We ran HSE06 hybrid DFT on C18H12BrN5O (P-1) and found that its calculated minimum direct band gap is 4.18 eV and its calculated band-gap energy (incl. SOC) is 4.11 eV.
We ran r2SCAN meta-GGA on K3NaPt2O6 (C2/m) and found that its V_zz(Na) is 1.67 ×10²¹ V/m², its asymmetry parameter η of the Na EFG tensor is 0.10, its Na quadrupolar coupling magnitude is 4.20 MHz and its highest NQR transition frequency for Na is 2.10 MHz.